First-principles data

According to r2SCAN meta-GGA, Ba2RhAg (space group P2_1/m) has a heat of formation of -0.23 eV per atom.
At the r2SCAN+rVV10 level, Mn2Te2S (space group R-3m) shows a net magnetization of 1.60 μ_B/atom.
According to r2SCAN+U, CuTi3Sn2(PO4)6 (space group P1) has a closest P–O contact distance of 1.50 angstrom, a closest Ti–O contact distance of 1.84 angstrom, a closest Cu–O contact distance of 1.90 angstrom and a closest Sn–O contact distance of 2.14 angstrom.
At the r2SCAN+rVV10 level, C10H6Br4Cl2HgN2 (space group P-4b2) shows an abs(C_Q) for Br of 584 MHz, a highest ν_NQR(Br) of 292 MHz, an electric field gradient V_zz at Cl of -8.36 ×10²¹ V/m², an electric field gradient asymmetry η at the chlorine nucleus of 0.35, an abs(C_Q) for Cl of 16.5 MHz and a highest ν_NQR(Cl) of 8.43 MHz.